formula & symmetry & system & method & remark & result \\
\hline
MgIrGe & P4/nmm & (001) surface, 12.3 Å film & HSE03 & - & calculated electronic band gap 0.00 eV \\
Mo$_{3}$Se$_{3}$STe$_{2}$ & Cm, No. 8 & - & r2SCAN+rVV10 & - & hole eff. mass (directional harmonic avg.) 1.036 m_0; G$_{VRH}$ 31.81 GPa; E$_{VRH}$ 77.58 GPa; mixing energy relative to Mo$_{3}$S$_{4}$Te$_{2}$ and Mo$_{3}$Se$_{4}$Te$_{2}$ in the Cm structure 4.283 meV/atom; Poisson's ratio (Voigt–Reuss–Hill average) 0.219 \\
CaMgGe & P4/nmm, No. 129 & - & PET-OMat-S+D3(BJ) (machine-learned potential) & - & G$_{VRH}$ 35.30 GPa; E$_{VRH}$ 84.62 GPa; elastic stiffness coefficient c$_{11}$ 99.23 GPa; elastic stiffness coefficient c$_{12}$ 9.99 GPa; elastic stiffness coefficient c$_{13}$ 29.90 GPa; elastic stiffness coefficient c$_{33}$ 83.32 GPa \\
GaAlAsSb & R3m & (11-20) surface, 4.2 Å film & HSE06 hybrid DFT & - & E$_{vac}$ − E$_{VBM}$ 5.64 eV \\
MgScInS$_{4}$ & Imma, No. 74 & antimony incorporated on the sulfur sublattice (next to 1 In, 2 Mg and 1 Sc), substituted fraction x = 1/16 & DFT (PBEsol) & doubtful & total magnetization of the cell 0.117 μB; largest on-site spin moment 0.038 μB \\
ScNbC2 & P63/mmc & (11-20) surface, 8.0 Å film & DFT (PBEsol) & - & density of states within about 0.2 eV of the Fermi energy 0.546 states/eV per atom \\
ScPt$_{2}$Zn & P6$_{3}$/mmc, No. 194 & - & r2SCAN meta-GGA & - & density of states within about 0.4 eV of the Fermi energy 0.387 states/eV per atom \\
chalcopyrite copper aluminum selenide & - & tellurium incorporated on the aluminum sublattice, substituted fraction x = 1/8 & r2SCAN meta-GGA & doubtful & total magnetization of the cell 0.333 μB; largest on-site spin moment 0.076 μB \\
Pt$_{2}$Cu$_{5}$(001) slab & C2/c, No. 15 & 17.0-Å-thick slab & HSE03 & - & work function 4.61 eV \\
MgSn4Te5 & C2/m & neutral Sn vacancy (site 1 of 2), 30-atom cell, from the pure elements & vdW-DF & doubtful: it includes the strain energy of another functional's geometry & defect formation enthalpy ΔH$_{f}$ 0.49 eV \\
NbV$_{2}$C$_{2}$ & R$\bar{3}$m, No. 166 & - & r2SCAN meta-GGA & - & wavenumber of the lowest-lying optical phonon at the Brillouin zone centre (negative if imaginary) 161.7 cm-1 \\
double perovskite Ba$_{2}$YSbO$_{6}$ & - & - & HSE12 & - & calculated maximum bandgap in the neighbourhood of the Fermi energy 6.183 eV; calculated occupied-unoccupied gap 6.183 eV \\
Cr$_{3}$N$_{2}$ & C2/m, No. 12 & phosphorus incorporated on the nitrogen sublattice (site 2 of 3), substituted fraction x = 1/18 & r2SCAN+rVV10 & doubtful: the run may have ended in a false, metastable or unconverged electronic or spin state & density of states within about 0.4 eV of the Fermi energy 0.667 states/eV per atom; spin polarisation near the Fermi level 18.30 %; total magnetization of the cell 34.36 μB \\
MgBi2Te4 & - & Sn substituting for Bi in a sheet, 1 in 8 & r2SCAN meta-GGA & - & cell parameter a 4.352 Å; vertical distance between the top and bottom atoms 10.93 Å; mean dopant–neighbour distance over the 6 closest atoms 3.118 Å; per-atom area change ΔA/A$_{0}$ -0.610 % \\
Ca3Mg4Y2 & P-3m1 & (11-20) surface, 11.0 Å film & HSE06 hybrid DFT & - & calculated electronic band gap 0.00 eV \\
ScHf$_{2}$ZrN$_{4}$ & P2/m, No. 10 & neutral nitrogen-site vacancy (next to 3 Hf, 1 Sc and 2 Zr), supercell of 32 atoms & DFT (PBEsol) & - & density of states within about 0.4 eV of the Fermi energy 0.277 states/eV per atom \\
YScN$_{2}$ & Pmmm, No. 47 & - & HSEsol & - & calculated electronic band gap 0.90 eV \\
IrCo2Al4 & Cmmm & - & MACE-MPA-0 (machine-learned potential) & - & mean atomic volume 13.8 Å³ per atom \\
Ti$_{2}$As(001) slab & I4/mmm, No. 139 & 21.1-Å-thick slab & BEEF-vdW & - & density of states within about 0.2 eV of the Fermi energy 0.940 states/eV per atom \\
WAlO$_{4}$ & Cmmm, No. 65 & bromine incorporated on the tungsten sublattice, substituted fraction x = 1/4 & MS-B86bl & doubtful: the average over energy may be far from the value at the Fermi level itself, and can even change the other way & density of states within about 0.4 eV of the Fermi energy 0.222 states/eV per atom \\
Cu$_{2}$NiO$_{3}$ & Pmmn, No. 59 & - & DFT (PBEsol) & not the ground state & calculated electronic band gap 0.00 eV \\
La18Ir3CoNi2 & P-1 & - & HSE06 hybrid DFT & - & density of states within about 0.4 eV of the Fermi energy 0.923 states/eV per atom \\
InGaTe & P3m1, No. 156 & - & DFT (PBEsol) & - & K$_{0}$ 37 GPa \\
Hg2Zn3S4Se & Cm & (010) surface, 3.9 Å film & BEEF-vdW & - & E$_{vac}$ − E$_{VBM}$ 6.11 eV \\